When a freestanding (001)-oriented Hf<sub>0.5</sub>Zr<sub>0.5</sub>O<sub>2</sub> thin film 6 cation layers thick, cut from the ferroelectric orthorhombic Pca2_1 phase (P ∥ c, Hf/Zr layer-ordered, 1×2 supercell, passivated by 2 OH⁻ on the +P face and 2 H⁺ on the −P face, 1 Mg_Hf + 1 V_O per 53 Å², dopants in the top cation layer of the +P face) is calculated with one-shot HSE06 on r2SCAN+rVV10 orbitals and geometries (remark: the same calculation in r2SCAN+rVV10 missed its lab check; the doped film is only metastable with the dopants in the middle; includes a rearrangement of a face with the dopants in the middle), the segregation energy relative to the film centre, negative if favourable is -0.514 eV per Mg.

When an O atom (bonded to 4 Zn; 3.09 Å from the defect) at an O vacancy holding one H (charge -1; as H on metal; the missing O was bonded to 2 In and 2 Zn; nearest metals Zn at 1.8 Å, Zn at 2.0 Å, In at 2.3 Å, In at 2.7 Å and Zn at 3.4 Å) in amorphous InZnO_x (In/Zn = 1/5) is calculated with LAK on r2SCAN geometries (remark: such values missed their lab check; a learned potential made the glass; it may ionize in a larger cell; metals trap two of the electrons, and in HSE06 such forms are almost never as stable as charge +1), the ¹⁷O quadrupolar coupling constant C_Q is -1.46 MHz.

When an O atom (neighbours Ga at 1.82 Å (which has 4 O), Ga at 1.85 Å (4 O), Ga at 1.95 Å (5 O)) in amorphous GaZnO_x (Ga/Zn = 5/1) (pristine, quenched model 1, 1 eV broadening, energies calibrated against the measured ZnO peak) is calculated with r2SCAN with a full core hole (remark: not checked against measurements; a learned potential made the glass), the O K-edge absorption cross section at the 1st of 4 peaks is 1.40 Mb, the O K-edge XAS peak cross-section (peak 2 of 4) is 0.95 Mb, the O K-edge XANES intensity at the top of peak 3 of 4 (as a cross section) is 0.72 Mb and the O K-edge XAS peak cross-section (peak 4 of 4) is 0.38 Mb.

When an In atom (bonded to 5 O; to 6 O without the defect; 3.64 Å from the defect) at an O vacancy (charge 0; the missing O was bonded to 1 In and 2 Zn; nearest metals Zn at 1.7 Å, In at 1.8 Å, Zn at 2.4 Å, In at 3.5 Å and In at 3.5 Å) in amorphous InZnO_x (In/Zn = 2/1) is calculated with DFT-r2SCAN (remark: such values missed their lab check, which had only other elements; a learned potential made the glass; includes a lasting rearrangement of the glass), the quadrupole coupling constant C_Q of ¹¹⁵In is -147 MHz and the EFG tensor asymmetry is 0.58.

When substitutional F on the O site complexed with substitutional Y on the Hf site in ordered Hf<sub>0.5</sub>Zr<sub>0.5</sub>O<sub>2</sub> (Pc) (ordered phase of the alloy, minimum-energy defect configuration at each q) is calculated with DFT-HSE06 (remark: not checked against measurements), the ΔE<sub>f</sub> (q = 0) at a hydrostatic volume change ΔV/V<sub>0</sub> = -1.5% is 138 meV, the ΔE<sub>f</sub> (q = 0) at a hydrostatic volume change ΔV/V<sub>0</sub> = +1.5% is -134 meV, the strain-induced shift in formation energy under -2% in-plane biaxial strain on (001), charge state q = 0 is 229 meV, the strain-induced shift in formation energy under +2% in-plane biaxial strain on (001), charge state q = 0 is -215 meV, the strain-induced shift in formation energy for charge state q = 0, uniaxial stress along [100], ε = -1% is 38 meV and the strain-induced shift in formation energy for charge state q = 0, uniaxial stress along [100], ε = +1% is -37 meV.

We ran r2SCAN+rVV10 on the reaction PH2* → PH* + H* (decomposition of an adsorbed fragment; the group's H moves to a surface Si atom that is three or more bonds from its site, and its P atom bonds to a surface Si atom that is bonded to its site) at two neighbouring rebonded atoms at a step's foot (Si-PH2 and Si-H) on rebonded SB step model of otherwise clean Si(001)-(2 × 1) (cell cross-section 4.73 nm² parallel to the surface) (remark: not checked against measurements; a bare dimer is flat rather than buckled in some state; the steps were kept buckled, though a level form with spins is lower in some methods) and found that its E<sub>rxn</sub> is -0.71 eV.

When substitutional Mn on the Ge site in rutile germania is calculated with DFT-r2SCAN (remark: this charge state isn't settled), the shortest Mn–O separation, defect charge -1 is 1.92 Å and the magnitude of the Mn displacement from its lattice site for defect charge -1 is 0.00 Å.

When polar orthorhombic (Pca21) Hf0.5Zr0.5O2 with Ba on 6.25% of the cation sites and Nb on 12.5% of the cation sites (stress-free, one quasi-random Hf13Zr13Nb4Ba2O64 cell) is calculated with r2SCAN+rVV10, the mass density ρ is 7.863 g/cm3 and the effective frequency of the polar phonons is 286 cm^-1.

We ran rev-vdW-DF2 on the TS for inward diffusion of F at Al-terminated Al<sub>3</sub>Ti(110) (1.4 F/nm², most stable subsurface site at depth ≤ 2.15 Å ↔ most stable site at depth 2.15–5 Å) and found that its height of the fluorine atom over the uppermost atoms of the pristine surface is -2.40 Å, its F–Al nearest-neighbour distance is 1.99 Å, its F–Ti nearest-neighbour distance is 2.05 Å and its Bader charge on F is -1.05 e.

When substitutional O on the N site complexed with substitutional O on the N site in h-boron nitride (P6<sub>3</sub>/mmc) (at the measured lattice, charge +1, spin 1/2, about Cs symmetry, nucleus: N with 3 B at 1.44 to 1.46 Å, 1.46 Å from the atom with the most spin) is calculated with DD-PBE0 on HSE06 geometries, the isotropic part of the nitrogen-14 hyperfine tensor is 9.75 MHz, the ¹⁴N dipolar HFCC A<sub>dip</sub> (A∥ = A<sub>iso</sub> + 2A_dip) is 1.95 MHz, the ¹⁴N nuclear quadrupole coupling constant is -0.81 MHz and the atomic spin population (Voronoi partitioning) is 0.035 electrons.

When a Cl atom (in Cl3Ti; bonded to Ti; accepting an H bond from O; one of 3 alike) of the adsorbed product of the step O-H* + TiCl4 → O-TiCl3* + HCl on OH/H-terminated Si<sub>0.5</sub>Ge<sub>0.5</sub>(100) (OH on Si and H on Ge of each dimer, alternating sides along the row) (0.82 nm⁻² coverage) is calculated with r2SCAN ΔSCF on r2SCAN+rVV10 geometries (remark: its lab check passed, but had no case like this; one random arrangement of the alloy; the product may have lower forms; less sure, as electrons probably drifted into a level that the hole pulls down), the Cl 2p3/2 core-level binding energy (CLBE, from the surface's pre-adsorption vacuum level, aligned to one measured peak) is 203.86 eV.

When a Ge dangling bond (backed by two Ge and one Si) near the interface of SiO2 on relaxed Si0.25Ge0.75(001) (0.5 Å into the Si0.25Ge0.75 from interface 2, total charge 0, reaction: Ge• + NH3 → Ge-NH2 + H) is calculated with HISS (remark: one path at one site in one model; the bonds that change differ from those named; the released atom ends up bonded, not free; an end point may not be fully relaxed; not checked against measurements), the E<sub>a</sub>,rev is 0.64 eV.

We ran optB88-vdW//rev-vdW-DF2 on CCCC(CF<sub>2</sub>)O* → CCCC(CF)O* + F* on Al/Cu-terminated θ-CuAl<sub>2</sub>(101) (remark: the same calculation in rev-vdW-DF2 missed its lab check; the surface itself rearranges) and found that its activation barrier relative to the adsorbed reactant is 0.17 eV.

We ran DFT-r2SCAN on an O atom (bonded to 3 Ga; 3.14 Å from the defect) at interstitial H (charge +1; as a hydroxyl; nearest metals Ga at 2.3 Å, Ga at 2.4 Å, Ga at 2.7 Å, Ga at 2.7 Å and Ga at 3.0 Å) in amorphous Ga<sub>2</sub>O<sub>3</sub> (a-Ga<sub>2</sub>O<sub>3</sub>) (remark: not checked against measurements; a learned potential made the glass; without the cell's charged background, about 0.2 eV higher per unit of positive charge; with the core hole its sign may differ) and found that its initial-state O 1s binding energy relative to the average for oxygen in the defect-free film is -0.11 eV and its ΔE<sub>B</sub>(O 1s, initial state) with respect to the same site in the defect-free cell is 0.05 eV.

We ran DFT-r2SCAN on a freestanding (110) thin film (t = 1.3 nm) of scandium trialuminide (Pm-3m) (9 atomic layers, Al-terminated on both sides, ordered Cl adlayer of 4.2 atoms/nm² on the top surface) (remark: not checked against measurements) and found that its chlorine adsorption energy ΔE<sub>ads</sub> per adatom (referenced to ½ Cl<sub>2</sub>, negative if favorable, without zero-point correction) is -2.69 eV.

We ran DFT-r2SCAN on N on P's site next to O on P's site in zinc-blende GaP (F-43m) (charge +1) and found that its Bader charge of one Ga atom 1.7 Å from the defect center is 0.98 e, its q<sub>Bader</sub>(Ga) averaged over 2 atoms 2.8 Å from the defect center is 1.00 e, its q<sub>Bader</sub>(Ga) averaged over 2 atoms 2.9 Å from the defect center is 0.96 e, its Bader charge of one P atom 3.0 Å from the defect center is -0.81 e, its Bader charge of one P atom 3.1 Å from the defect center is -0.81 e and its Bader charge of one P atom 3.4 Å from the defect center is -0.79 e.